{"formula": "SnInTi4C2(11-20) surface", "sg": "P-6m2", "case": "4.7 Å thick film", "xc": "HSE06 hybrid DFT", "remark": "doubtful: it includes the strain energy of another functional's geometry", "surface energy [J/m²]": 2.26}
{"formula": "Cu2GeSSe2", "sg": "Cmc21", "case": "(100) surface, 11.5 Å film", "xc": "GGA-PBEsol", "surface energy [J/m²]": 0.23}
{"formula": "PtRhW(110) surface", "sg": "I4mm", "case": "3.9 Å thick film", "xc": "PET-OMAD-S (machine-learned potential)", "surface energy [J/m²]": 2.76}
{"formula": "MnP-type PdSi", "sg": "Pnma", "case": "(110) surface, 4.4 Å film", "xc": "r2SCAN+SOC", "remark": "doubtful: it includes the strain energy of another functional's geometry", "surface energy [J/m²]": 1.48}
{"formula": "CaCsSbCl6(11-20) surface", "sg": "P312", "case": "10.5 Å thick film", "xc": "PBEsol+D3(BJ)", "remark": "doubtful: it includes the strain energy of another functional's geometry", "surface energy [J/m²]": 0.34}
{"formula": "FrSeO2F(010) surface", "sg": "P2_1/m", "case": "13.2 Å thick film", "xc": "HSE06 hybrid DFT", "surface energy [J/m²]": 0.16}
{"formula": "ScGaAl", "sg": "Pnma", "case": "(100) surface, 9.9 Å film", "xc": "HSE06 hybrid DFT", "remark": "doubtful: it includes the strain energy of another functional's geometry", "surface energy [J/m²]": 1.65}
{"formula": "Au4Nb(10-11) surface", "sg": "R-3m", "case": "10.0 Å thick film", "xc": "GGA-PBEsol", "surface energy [J/m²]": 1.31}
{"formula": "ZnPdRhFe(110) surface", "sg": "F-43m", "case": "4.2 Å thick film", "xc": "HSE06 hybrid DFT", "remark": "doubtful: it includes the strain energy of another functional's geometry", "surface energy [J/m²]": 1.63}
{"formula": "Ga3IrLa(100) surface", "sg": "I4mm", "case": "4.3 Å thick film", "xc": "PET-OMat-S (machine-learned potential)", "surface energy [J/m²]": 0.96}
{"formula": "Au2CsP(110) surface", "sg": "Cmcm", "case": "8.7 Å thick film", "xc": "GGA-PBEsol", "surface energy [J/m²]": 0.53}
{"formula": "Al2IrLa(11-20) surface", "sg": "R3m", "case": "4.4 Å thick film", "xc": "vdW-DF3-opt2", "remark": "doubtful: it includes the strain energy of another functional's geometry", "surface energy [J/m²]": 1.39}
{"formula": "ZrPbO4", "sg": "I41/a", "case": "(110) surface, 5.5 Å film", "xc": "SOGGA", "remark": "doubtful: it includes the strain energy of another functional's geometry", "surface energy [J/m²]": 1.30}
{"formula": "Cu8Cr(001) surface", "sg": "I4/mmm", "case": "7.3 Å thick film", "xc": "r2SCAN meta-GGA", "surface energy [J/m²]": 1.71}
{"formula": "Al2Zn3Mg2(110) surface", "sg": "C2/m", "case": "11.1 Å thick film", "xc": "SevenNet-l3i5 (machine-learned potential)", "surface energy [J/m²]": 0.67}
{"formula": "NaIBr2(11-20) surface", "sg": "P6_3/mmc", "case": "11.5 Å thick film", "xc": "PET-OMat-S (machine-learned potential)", "surface energy [J/m²]": 0.07}
{"formula": "Ga3AlAs3Sb", "sg": "R3m", "case": "(11-20) surface, 10.2 Å film", "xc": "GGA-PBEsol", "surface energy [J/m²]": 0.63}
{"formula": "Au2Ag2AsF(010) surface", "sg": "Fdd2", "case": "3.6 Å thick film", "xc": "GAM", "remark": "doubtful: it includes the strain energy of another functional's geometry", "surface energy [J/m²]": 0.17}
{"formula": "Al2InSb3(010) surface", "sg": "Imm2", "case": "6.7 Å thick film", "xc": "PET-OMat-S (machine-learned potential)", "surface energy [J/m²]": 0.53}
{"formula": "ordered Hf0.5Ti0.5N(001) surface", "sg": "I4_1/amd", "case": "6.5 Å thick film", "xc": "r2SCAN+rVV10", "remark": "doubtful: it includes the strain energy of another functional's geometry", "surface energy [J/m²]": 1.86}
{"formula": "CuRhMg4(100) surface", "sg": "I422", "case": "12.6 Å thick film", "xc": "r2SCAN meta-GGA", "surface energy [J/m²]": 1.38}
{"formula": "BaNi2Ga2", "sg": "I4/mmm", "case": "(100) surface, 8.3 Å film", "xc": "PET-OMat-S (machine-learned potential)", "surface energy [J/m²]": 0.74}
{"formula": "SnHgTl2Te4(100) surface", "sg": "I-42m", "case": "16.8 Å thick film", "xc": "WC", "remark": "doubtful: it includes the strain energy of another functional's geometry", "surface energy [J/m²]": 0.18}
{"formula": "K2HOBr", "sg": "P21/m", "case": "(010) surface, 6.3 Å film", "xc": "r2SCAN meta-GGA", "surface energy [J/m²]": 0.30}